[DFT (r2SCAN)] Sr3In5 [No. 63]: plasma energy = 2.6 eV, root mean square Fermi speed = 0.52 ×10⁶ m/s, coupling weighted logarithmic mean phonon energy = 10 meV, coupling weighted root mean square phonon energy = 12 meV, lambda times mean square phonon energy = 31 meV², phonon energy below which half of lambda lies = 11 meV
[PBEsol+SOC] Ta2AlC MAX phase [P63/mmc]: plasma energy (a) = 5.6 eV, plasma energy (c) = 2.2 eV
[DFT (r2SCAN)] ThRh2B2C [No. 139]: plasma energy = 4.4 eV, root mean square Fermi speed = 0.73 ×10⁶ m/s, coupling weighted logarithmic mean phonon energy = 22 meV, coupling weighted root mean square phonon energy = 40 meV, lambda times mean square phonon energy = 420 meV², phonon energy below which half of lambda lies = 19 meV
[DFT (r2SCAN)] NdCoSi2 [No. 63]: plasma energy = 4.4 eV, root mean square Fermi speed = 0.53 ×10⁶ m/s, states of both spins at Fermi level = 0.46 per eV per atom, electron phonon coupling lambda = 0.59, transport electron phonon coupling = 0.61, phonon energy below which half of the transport coupling lies = 14 meV
[DFT (r2SCAN)] Ca2SnGe2 [No. 127]: plasma energy = 4.1 eV, root mean square Fermi speed = 0.65 ×10⁶ m/s, coupling weighted logarithmic mean phonon energy = 12 meV, coupling weighted root mean square phonon energy = 14 meV, lambda times mean square phonon energy = 110 meV², phonon energy below which half of lambda lies = 12 meV
[DFT (r2SCAN)] Ti3N [No. 167]: plasma energy = 2.8 eV, root mean square Fermi speed = 0.23 ×10⁶ m/s, states of both spins at Fermi level = 0.76 per eV per atom, electron phonon coupling lambda = 0.56, transport electron phonon coupling = 0.59, phonon energy below which half of the transport coupling lies = 26 meV
[PBEsol+SOC] Pt5HgP [No. 123]: plasma energy (a) = 3.9 eV, plasma energy (c) = 3.5 eV
[DFT (PBEsol)] Rh2VGe [No. 139]: plasma energy (carriers by spin, majority) = 2.7 eV, states at Fermi level (carriers by spin, majority) = 0.80 per eV per atom, electron phonon coupling lambda (carriers by spin, majority) = 0.86, transport electron phonon coupling (carriers by spin, majority) = 1.07, plasma energy (carriers by spin, minority) = 2.3 eV, states at Fermi level (carriers by spin, minority) = 0.085 per eV per atom
[DFT (r2SCAN)] Zr6N [No. 162]: plasma energy = 2.5 eV, root mean square Fermi speed = 0.24 ×10⁶ m/s, coupling weighted logarithmic mean phonon energy = 17 meV, coupling weighted root mean square phonon energy = 21 meV, lambda times mean square phonon energy = 250 meV², phonon energy below which half of lambda lies = 17 meV
[PBEsol+SOC] CsCl-type IrGa [No. 221]: plasma energy = 4.7 eV, root mean square Fermi speed = 0.69 ×10⁶ m/s, states of both spins at Fermi level = 0.25 per eV per atom, electron phonon coupling lambda = 0.22, transport electron phonon coupling = 0.24, phonon energy below which half of the transport coupling lies = 9.5 meV
[DFT (r2SCAN)] ScNi2Si2 [No. 139]: plasma energy = 5.1 eV, root mean square Fermi speed = 0.45 ×10⁶ m/s, states of both spins at Fermi level = 0.67 per eV per atom, electron phonon coupling lambda = 0.35, transport electron phonon coupling = 0.40, phonon energy below which half of the transport coupling lies = 21 meV
[DFT (r2SCAN)] TiNb2B2 [No. 127]: plasma energy = 4.5 eV, root mean square Fermi speed = 0.39 ×10⁶ m/s, states of both spins at Fermi level = 0.61 per eV per atom, electron phonon coupling lambda = 0.41, transport electron phonon coupling = 0.43, phonon energy below which half of the transport coupling lies = 27 meV
[DFT (r2SCAN)] IrSn2 [Fm-3m]: plasma energy = 6.0 eV, root mean square Fermi speed = 0.85 ×10⁶ m/s, states of both spins at Fermi level = 0.41 per eV per atom, electron phonon coupling lambda = 0.48, transport electron phonon coupling = 0.46, phonon energy below which half of the transport coupling lies = 13 meV
[DFT (r2SCAN)] BaCu2Ga [R-3m]: plasma energy = 5.2 eV, root mean square Fermi speed = 0.73 ×10⁶ m/s, states of both spins at Fermi level = 0.44 per eV per atom, electron phonon coupling lambda = 0.53, transport electron phonon coupling = 0.53, phonon energy below which half of the transport coupling lies = 7.9 meV
[DFT (r2SCAN)] ZrPd2Pt5 [No. 139]: plasma energy = 4.0 eV, root mean square Fermi speed = 0.30 ×10⁶ m/s, states of both spins at Fermi level = 1.10 per eV per atom, electron phonon coupling lambda = 0.35, transport electron phonon coupling = 0.36, phonon energy below which half of the transport coupling lies = 13 meV
[PBEsol+SOC] AlB2-type U2Ti: plasma energy = 3.3 eV, root mean square Fermi speed = 0.22 ×10⁶ m/s, coupling weighted logarithmic mean phonon energy = 10 meV, coupling weighted root mean square phonon energy = 15 meV, lambda times mean square phonon energy = 130 meV², phonon energy below which half of lambda lies = 9.9 meV
[DFT (r2SCAN)] MgPd2 [Pnma]: plasma energy (a) = 5.1 eV, plasma energy (b) = 3.8 eV, plasma energy (c) = 5.0 eV
[PBEsol+SOC] Hf4CN3 [No. 221]: plasma energy = 7.4 eV, root mean square Fermi speed = 0.96 ×10⁶ m/s, coupling weighted logarithmic mean phonon energy = 29 meV, coupling weighted root mean square phonon energy = 43 meV, lambda times mean square phonon energy = 1000 meV², phonon energy below which half of lambda lies = 21 meV
[PBEsol+SOC] LaIrAs [No. 109]: plasma energy (a) = 3.0 eV, plasma energy (c) = 2.7 eV
[DFT (r2SCAN)] Tb2PtAl6Si4 [No. 166]: plasma energy = 4.0 eV, root mean square Fermi speed = 0.75 ×10⁶ m/s, states of both spins at Fermi level = 0.21 per eV per atom, electron phonon coupling lambda = 0.23, transport electron phonon coupling = 0.23, phonon energy below which half of the transport coupling lies = 22 meV
[DFT (r2SCAN)] HfPtAl [P-62m]: plasma energy = 3.5 eV, root mean square Fermi speed = 0.34 ×10⁶ m/s, states of both spins at Fermi level = 0.74 per eV per atom, electron phonon coupling lambda = 0.73, transport electron phonon coupling = 0.71, phonon energy below which half of the transport coupling lies = 12 meV
[DFT (r2SCAN)] ScAu4 [I4/m]: plasma energy = 4.7 eV, root mean square Fermi speed = 0.72 ×10⁶ m/s, states of both spins at Fermi level = 0.29 per eV per atom, electron phonon coupling lambda = 0.21, transport electron phonon coupling = 0.22, phonon energy below which half of the transport coupling lies = 9.2 meV
[DFT (r2SCAN)] Y2BiSb [No. 166]: plasma energy = 2.1 eV, root mean square Fermi speed = 0.69 ×10⁶ m/s, coupling weighted logarithmic mean phonon energy = 14 meV, coupling weighted root mean square phonon energy = 16 meV, lambda times mean square phonon energy = 26 meV², phonon energy below which half of lambda lies = 18 meV
[DFT (r2SCAN)] Zr3Rh4 [No. 148]: plasma energy = 2.6 eV, root mean square Fermi speed = 0.26 ×10⁶ m/s, states of both spins at Fermi level = 0.63 per eV per atom, electron phonon coupling lambda = 0.84, transport electron phonon coupling = 0.76, phonon energy below which half of the transport coupling lies = 9.2 meV
[DFT (r2SCAN)] B33 HfNi [No. 63]: plasma energy = 3.9 eV, root mean square Fermi speed = 0.42 ×10⁶ m/s, coupling weighted logarithmic mean phonon energy = 11 meV, coupling weighted root mean square phonon energy = 15 meV, lambda times mean square phonon energy = 80 meV², phonon energy below which half of lambda lies = 12 meV
[DFT (r2SCAN)] YRu3B2 [P6/mmm]: plasma energy = 4.5 eV, root mean square Fermi speed = 0.42 ×10⁶ m/s, coupling weighted logarithmic mean phonon energy = 15 meV, coupling weighted root mean square phonon energy = 24 meV, lambda times mean square phonon energy = 400 meV², phonon energy below which half of lambda lies = 16 meV
[DFT (PBEsol)] MnGe [P6/mmm]: plasma energy (carriers by spin, majority) = 3.0 eV, states at Fermi level (carriers by spin, majority) = 0.45 per eV per atom, electron phonon coupling lambda (carriers by spin, majority) = 0.36, transport electron phonon coupling (carriers by spin, majority) = 0.27, plasma energy (carriers by spin, minority) = 1.9 eV, states at Fermi level (carriers by spin, minority) = 0.26 per eV per atom
[DFT (r2SCAN)] RhPd4Zn5 [No. 123]: plasma energy = 5.8 eV, root mean square Fermi speed = 0.84 ×10⁶ m/s, coupling weighted logarithmic mean phonon energy = 9.7 meV, coupling weighted root mean square phonon energy = 15 meV, lambda times mean square phonon energy = 45 meV², phonon energy below which half of lambda lies = 12 meV
[PBEsol+SOC] NiAs-type palladium antimonide: plasma energy (a) = 6.6 eV, plasma energy (c) = 6.4 eV
[DFT (r2SCAN)] Zr3O [No. 167]: plasma energy (a) = 1.8 eV, plasma energy (c) = 2.7 eV
[DFT (r2SCAN)] PtSi2 [No. 58]: plasma energy (a) = 3.5 eV, plasma energy (b) = 5.1 eV, plasma energy (c) = 3.4 eV
[DFT (r2SCAN)] Pd5Au2In [I4/mmm]: plasma energy (a) = 4.6 eV, plasma energy (c) = 3.6 eV